Calculated properties

Crystal & Symmetry & Functional & Electronic permittivity by r2SCAN \\
\hline
NaRb2AsBr6 & Fm-3m & r²SCAN & 3.60 \\
BeLiNaF4 & P63 & r²SCAN & 1.73 \\
TcLi5O6 & C2/m & r²SCAN & 5.11 \\
Pb2K2O3 & I213 & r²SCAN & 4.69 \\
perovskite GaYO3 & Pnma & r²SCAN & 4.20 \\
BiB3S6 & R3 & r²SCAN & 5.75 \\
AcLuO3 & I4/mcm & r²SCAN & 4.38 \\
KSbS2 & C2/c & r²SCAN & 4.90 \\